* amorphous In-Ga oxide (In:Ga = 3:1), O atom (bonded to 3 In and 1 Ga; 3.42 Å from the defect) at an O vacancy (charge 0; the missing O was bonded to 4 In; nearest metals In at 1.8 Å, In at 2.0 Å, In at 2.4 Å, In at 2.6 Å and In at 3.3 Å): HSE06 on r2SCAN geometries (remark: such values missed their lab check; a learned potential made the glass; it may ionize in a larger cell; the sign means little, as η is near 1) quadrupole coupling C_Q of ¹⁷O 1.62 MHz
* amorphous In-Ga oxide (In:Ga = 1:2), O atom (bonded to 1 In and 2 Ga; 2.68 Å from the defect) at interstitial H (charge -1; as H on metal; nearest metals Ga at 1.6 Å, Ga at 2.2 Å, Ga at 2.6 Å, In at 2.8 Å and Ga at 3.1 Å): r2SCAN (remark: such values missed their lab check; a learned potential made the glass; usually not the lowest form at this charge) quadrupole coupling C_Q of ¹⁷O 5.05 MHz, field-gradient asymmetry η 0.26
* a-In-Ga-O (cation ratio In:Ga = 1:5), O atom (bonded to 3 Ga at 1.95 to 2.00 Å), defect-free, quenched sample 4: r2SCAN with semicore states (remark: such values missed their lab check; a learned potential made the glass) quadrupole coupling C_Q of ¹⁷O 3.96 MHz
* a-In-Zn-O (cation ratio In:Zn = 1:1), O atom (bonded to 2 In and 2 Zn; 2.82 Å from the defect) at interstitial H (charge -1; as H on metal; nearest metals Zn at 1.7 Å, Zn at 1.7 Å, Zn at 2.1 Å, In at 3.4 Å and Zn at 3.5 Å): HSE06 on r2SCAN geometries (remark: such values missed their lab check; a learned potential made the glass; usually not the lowest form at this charge; includes a lasting rearrangement of the glass; the sign means little, as η is near 1) quadrupole coupling C_Q of ¹⁷O 1.73 MHz
* a-Ga-Zn-O (cation ratio Ga:Zn = 1:1), O atom (bonded to 2 Ga and 1 Zn at 1.81 to 1.89 Å), defect-free, quenched sample 3: LAK on r2SCAN geometries (remark: such values missed their lab check; a learned potential made the glass) quadrupole coupling C_Q of ¹⁷O 4.80 MHz
* amorphous In-Ga-Zn oxide (In:Ga:Zn = 2:1:3), O atom (bonded to 1 Ga and 2 Zn at 1.82 to 1.93 Å), defect-free, quenched sample 5: r2SCAN with semicore states (remark: such values missed their lab check; a learned potential made the glass) quadrupole coupling C_Q of ¹⁷O 4.82 MHz
* a-InGaZnO (In:Ga:Zn = 10:1:1), O atom (bonded to 2 In and 1 Zn at 1.90 to 2.12 Å), defect-free, quenched sample 7: r2SCAN with semicore states (remark: such values missed their lab check; a learned potential made the glass) quadrupole coupling C_Q of ¹⁷O 4.17 MHz
* a-In-Zn-O (cation ratio In:Zn = 2:1), O atom (bonded to 4 In at 2.19 to 2.39 Å), defect-free, quenched sample 3: LAK on r2SCAN geometries (remark: such values missed their lab check; a learned potential made the glass) quadrupole coupling C_Q of ¹⁷O -2.92 MHz
* a-InGaZnO (In:Ga:Zn = 1:4:1), O atom (bonded to 2 Ga and 1 Zn; 2.56 Å from the defect) at interstitial H (charge -1; as H on metal; nearest metals Ga at 1.7 Å, Zn at 1.8 Å, Ga at 2.8 Å, Ga at 3.0 Å and Ga at 3.1 Å): HSE06 on r2SCAN geometries (remark: such values missed their lab check; a learned potential made the glass; usually not the lowest form at this charge; the sign means little, as η is near 1) quadrupole coupling C_Q of ¹⁷O 5.30 MHz
* a-InGaZnO (In:Ga:Zn = 3:2:1), O atom (bonded to 1 In and 2 Ga at 1.84 to 2.12 Å), defect-free, quenched sample 7: r2SCAN with semicore states (remark: such values missed their lab check; a learned potential made the glass) quadrupole coupling C_Q of ¹⁷O 4.49 MHz
* a-In-Zn-O (cation ratio In:Zn = 1:2), O atom (bonded to 2 In and 2 Zn; 3.89 Å from the defect) at an O vacancy holding two H (charge +2; as one H on metal and a hydroxyl; the missing O was bonded to 1 In and 3 Zn; nearest metals Zn at 1.7 Å, In at 1.9 Å, Zn at 2.2 Å, Zn at 2.7 Å and In at 3.3 Å): HSE06 on r2SCAN geometries (remark: such values missed their lab check; a learned potential made the glass) quadrupole coupling C_Q of ¹⁷O -3.20 MHz
* a-In-Ga-O (cation ratio In:Ga = 1:1), O atom (bonded to 2 In and 1 Ga; 3.84 Å from the defect) at an O vacancy holding two H (charge +2; as one H on metal and a hydroxyl; the missing O was bonded to 2 In and 2 Ga; nearest metals Ga at 2.0 Å, In at 2.3 Å, Ga at 2.3 Å, In at 3.0 Å and In at 3.3 Å): LAK on r2SCAN geometries (remark: such values missed their lab check; a learned potential made the glass) quadrupole coupling C_Q of ¹⁷O 4.58 MHz
* a-InGaZnO (In:Ga:Zn = 2:3:1), O atom (bonded to 3 Ga at 1.85 to 2.00 Å), defect-free, quenched sample 6: r2SCAN with semicore states (remark: such values missed their lab check; a learned potential made the glass) quadrupole coupling C_Q of ¹⁷O 5.89 MHz
* amorphous Ga-Zn oxide (Ga:Zn = 2:1), O atom (bonded to 2 Ga and 1 Zn; 3.02 Å from the defect) at an O vacancy holding one H (charge +1; as H on metal; the missing O was bonded to 3 Ga; nearest metals Ga at 1.7 Å, Ga at 2.1 Å, Ga at 3.0 Å, Ga at 3.0 Å and Zn at 3.1 Å): HSE06 on r2SCAN geometries (remark: such values missed their lab check; a learned potential made the glass) quadrupole coupling C_Q of ¹⁷O 6.00 MHz
* amorphous In-Zn oxide (In:Zn = 5:1), O atom (bonded to 3 In at 2.10 to 2.15 Å), defect-free, quenched sample 7: r2SCAN with semicore states (remark: such values missed their lab check; a learned potential made the glass) quadrupole coupling C_Q of ¹⁷O 2.74 MHz
* a-InGaZnO (In:Ga:Zn = 3:1:1), O atom (bonded to 4 In at 2.12 to 2.36 Å), defect-free, quenched sample 5: r2SCAN with semicore states (remark: such values missed their lab check; a learned potential made the glass) quadrupole coupling C_Q of ¹⁷O 3.27 MHz
* a-In-Zn-O (cation ratio In:Zn = 1:3), O atom (bonded to 2 In and 2 Zn; 3.19 Å from the defect) at an O vacancy (charge 0; the missing O was bonded to 1 In and 3 Zn; nearest metals Zn at 1.6 Å, Zn at 1.8 Å, Zn at 1.8 Å, In at 2.6 Å and Zn at 3.1 Å): HSE06 on r2SCAN geometries (remark: such values missed their lab check; a learned potential made the glass) quadrupole coupling C_Q of ¹⁷O -2.04 MHz
* a-In-Ga-O (cation ratio In:Ga = 2:1), O atom (bonded to 1 In and 2 Ga; 2.76 Å from the defect) at an O vacancy holding one H (charge -1; as H on metal; the missing O was bonded to 1 In and 2 Ga; nearest metals In at 1.7 Å, Ga at 1.9 Å, Ga at 2.4 Å, In at 3.2 Å and Ga at 3.4 Å): HSE06 on r2SCAN geometries (remark: such values missed their lab check; a learned potential made the glass; it may ionize in a larger cell; metals trap two of the electrons, and in HSE06 such forms are almost never as stable as charge +1) quadrupole coupling C_Q of ¹⁷O 5.56 MHz
* a-InGaZnO (In:Ga:Zn = 5:1:6), O atom (bonded to 3 In and 1 Zn; 2.38 Å from the defect) at interstitial H (charge -1; as a hydroxyl; nearest metals Zn at 2.3 Å, In at 2.5 Å, Ga at 2.8 Å, In at 3.0 Å and Zn at 3.2 Å): r2SCAN (remark: such values missed their lab check; a learned potential made the glass; it may ionize in a larger cell; metals trap two of the electrons, and in HSE06 such forms are almost never as stable as charge +1; includes a lasting rearrangement of the glass) quadrupole coupling C_Q of ¹⁷O 1.99 MHz, field-gradient asymmetry η 0.79
* a-InGaZnO (In:Ga:Zn = 4:1:1), O atom (bonded to 1 In, 1 Ga and 1 Zn at 1.83 to 2.06 Å), defect-free, quenched sample 7: r2SCAN with semicore states (remark: such values missed their lab check; a learned potential made the glass) quadrupole coupling C_Q of ¹⁷O 5.22 MHz
* amorphous In-Ga-Zn oxide (In:Ga:Zn = 2:1:2), O atom (bonded to 1 In and 3 Zn; 2.79 Å from the defect) at an O vacancy with one H 2.2 Å away (charge -1; as H on metal; the missing O was bonded to 1 In and 3 Zn; the metals nearest to the vacant site are Zn at 1.5 Å, In at 1.9 Å, Zn at 2.4 Å, Zn at 2.5 Å and Zn at 3.7 Å): HSE06 on r2SCAN geometries (remark: such values missed their lab check; a learned potential made the glass; metals trap two of the electrons, and in HSE06 such forms are almost never as stable as charge +1) quadrupole coupling C_Q of ¹⁷O 4.61 MHz
* a-Ga-Zn-O (cation ratio Ga:Zn = 5:1), O atom (bonded to 2 Ga and 1 Zn; 3.17 Å from the defect) at interstitial H (charge +1; as a hydroxyl; nearest metals Ga at 2.4 Å, Ga at 2.5 Å, Ga at 2.5 Å, Zn at 3.0 Å and Ga at 3.1 Å): HSE06 on r2SCAN geometries (remark: such values missed their lab check; a learned potential made the glass; the sign means little, as η is near 1) quadrupole coupling C_Q of ¹⁷O 4.74 MHz
* amorphous InGaZnO4, O atom (bonded to 1 In and 2 Ga; 2.75 Å from the defect) at an O vacancy (charge +2; the missing O was bonded to 1 In, 1 Ga and 2 Zn; nearest metals Zn at 1.9 Å, Ga at 2.0 Å, Zn at 2.4 Å, In at 2.5 Å and Ga at 3.2 Å): HSE06 on r2SCAN geometries (remark: such values missed their lab check; a learned potential made the glass) quadrupole coupling C_Q of ¹⁷O 5.64 MHz
* a-In-Zn-O (cation ratio In:Zn = 1:5), O atom (bonded to 1 In and 3 Zn; 3.80 Å from the defect) at interstitial H (charge -1; as a hydroxyl; nearest metals Zn at 2.4 Å, Zn at 2.6 Å, Zn at 2.7 Å, Zn at 2.9 Å and Zn at 3.0 Å): HSE06 on r2SCAN geometries (remark: such values missed their lab check; a learned potential made the glass; it may ionize in a larger cell; metals trap two of the electrons, and in HSE06 such forms are almost never as stable as charge +1) quadrupole coupling C_Q of ¹⁷O -4.03 MHz
* non-crystalline Ga$_{2}$O$_{3}$, O atom (bonded to 3 Ga at 1.82 to 1.94 Å) (the lower in coupling of 2 such), defect-free, quenched sample 8: r2SCAN with semicore states (remark: such values missed their lab check; a learned potential made the glass) quadrupole coupling C_Q of ¹⁷O 4.26 MHz
* non-crystalline In$_{2}$O$_{3}$, O atom (bonded to 5 In; 2.58 Å from the defect) at an O vacancy holding two H (charge 0; as two H on metals; the missing O was bonded to 3 In; nearest metals In at 2.2 Å, In at 2.3 Å, In at 2.4 Å, In at 3.2 Å and In at 3.2 Å): LAK on r2SCAN geometries (remark: such values missed their lab check; a learned potential made the glass) quadrupole coupling C_Q of ¹⁷O 0.98 MHz
* a-InGaZnO (In:Ga:Zn = 1:3:2), O atom (bonded to 2 Ga and 1 Zn; 3.36 Å from the defect) at an O vacancy holding one H (charge +1; as H on metal; the missing O was bonded to 2 Ga and 2 Zn; nearest metals Zn at 1.7 Å, Ga at 1.9 Å, Ga at 2.3 Å, Zn at 2.4 Å and Ga at 3.4 Å): LAK on r2SCAN geometries (remark: such values missed their lab check; a learned potential made the glass) quadrupole coupling C_Q of ¹⁷O 4.24 MHz
* a-Ga-Zn-O (cation ratio Ga:Zn = 1:2), O atom (bonded to 4 Zn; 2.95 Å from the defect) at interstitial H (charge -1; as H on metal; nearest metals Zn at 1.7 Å, Zn at 1.8 Å, Zn at 1.9 Å, Zn at 2.6 Å and Zn at 3.3 Å): r2SCAN (remark: such values missed their lab check; a learned potential made the glass; usually not the lowest form at this charge) quadrupole coupling C_Q of ¹⁷O 2.05 MHz, field-gradient asymmetry η 0.34